formula  system  theory  remark  net per-cycle Ru growth at 100 °C [atoms/nm²]  net per-cycle Ru growth at 200 °C [atoms/nm²]  net per-cycle Ru growth at 300 °C [atoms/nm²]
thermal ALD of Ru on Ru(0001) using RuO₄ and NH₃  doses: 10 Pa for 2 s then 100 Pa for 10 s, with 5 s purges  a mean-field microkinetic model on optB88-vdW//rev-vdW-DF2 (worse than guessing on published processes)  this model missed its lab check; no growth of Ru, with solid RuO2 favoured; that may be false, as this functional puts deposition too far uphill  0.00  0.00  0.032